Compound, Symmetry, System, Functional, Remark, Average electron effective mass [m0]
orthorhombic AgHgS, Ima2, -, SCAN+rVV10, -, 0.45
Pb5GeO8, P-1, "+2% biaxial strain in the (001) plane, other dimensions held", r²SCAN+rVV10, doubtful, 1.48